Simulation summary

Task: estimate the r2SCAN's bands fitted to HSE06's (with spin-orbit coupling) result for ThSnNSeI in Pmmn (temperature: 600, bands: hse06, carriers: holes, doping: 19).
Answer: band gap of the bands used, in HSE06 with spin-orbit coupling 1.23 eV

Q: What does r2SCAN's bands fitted to HSE06's (with spin-orbit coupling) give for MgCdSb4 in F222 (temperature: 600, bands: hse06, carriers: holes, doping: 19)?
A: The band gap of the bands used, in HSE06 with spin-orbit coupling is 0.95 eV.

Task: estimate the r2SCAN's bands fitted to HSE06's (with spin-orbit coupling) result for NaAgIn2Se4 in R-3m (temperature: 600, bands: hse06, carriers: holes, doping: 19).
Answer: band gap of the bands used, in HSE06 with spin-orbit coupling 0.67 eV

Task: estimate the r2SCAN's bands fitted to HSE06's (with spin-orbit coupling) result for TaCu3Se2S2 in Cmm2, no. 35 (temperature: 600, bands: hse06, carriers: holes, doping: 19).
Answer: band gap of the bands used, in HSE06 with spin-orbit coupling 2.57 eV

Q: What does r2SCAN's bands fitted to HSE06's (with spin-orbit coupling) give for Bi3LuSr3 in R3c, no. 161?
A: The band gap of the bands used, in HSE06 with spin-orbit coupling is 0.35 eV.

Q: What does r2SCAN's bands fitted to HSE06's (with spin-orbit coupling) give for RhTiLiSi in F-43m, no. 216 (temperature: 900, bands: hse06, carriers: holes, doping: 19)?
A: The band gap of the bands used, in HSE06 with spin-orbit coupling is 1.81 eV.

Task: estimate the r2SCAN's bands fitted to HSE06's (with spin-orbit coupling) result for ZrSnTe3 in Fddd (temperature: 600, bands: hse06, carriers: holes, doping: 19).
Answer: band gap of the bands used, in HSE06 with spin-orbit coupling 0.94 eV

Q: What does r2SCAN's bands fitted to HSE06's (with spin-orbit coupling) give for TiHgCu2Se4 in P-42m, no. 111 (temperature: 600, bands: hse06, carriers: holes, doping: 19)?
A: The band gap of the bands used, in HSE06 with spin-orbit coupling is 1.78 eV.

Task: estimate the r2SCAN's bands fitted to HSE06's (with spin-orbit coupling) result for Sn3PbSe4 in P21/m, no. 11.
Answer: band gap of the bands used, in HSE06 with spin-orbit coupling 0.97 eV

Task: estimate the r2SCAN's bands fitted to HSE06's (with spin-orbit coupling) result for Pb4CaSe5 in I4/mmm, no. 139 (temperature: 600, bands: hse06, carriers: holes, doping: 19).
Answer: band gap of the bands used, in HSE06 with spin-orbit coupling 0.50 eV

Task: estimate the r2SCAN's bands fitted to HSE06's (with spin-orbit coupling) result for spinel zinc rhodium oxide (temperature: 900, bands: hse06, carriers: electrons, doping: 19).
Answer: band gap of the bands used, in HSE06 with spin-orbit coupling 2.92 eV

Q: What does r2SCAN's bands fitted to HSE06's (with spin-orbit coupling) give for AlCdCuTe3 in Cm, no. 8?
A: The band gap of the bands used, in HSE06 with spin-orbit coupling is 1.36 eV.